First-principles data

r2SCAN+rVV10 predicts that an MFM capacitor at 0 V (ferroelectric: tetragonal P4mm BaTiO3 (001), both electrodes: Fe (001)) (16 cation planes thick, ending in TiO2 below and BaO above, bcc Fe strained to fit the film, abrupt single-domain model, polarized away from the top interface, reached by spontaneous reversal from the opposite polarity, at the interface that the polarization points toward) (remark: not checked against measurements) has an interfacial O–Fe contact density (O in the film, Fe in the electrode) of 12.7 per nm², a closest O(film)···Fe(electrode) contact of 1.93 Å, an avg. contact length, film O to electrode Fe of 1.93 Å, an interfacial Ti–Fe contact density (Ti in the film, Fe in the electrode) of 31.8 per nm², a closest Ti(film)···Fe(electrode) contact of 2.73 Å and an avg. contact length, film Ti to electrode Fe of 2.85 Å.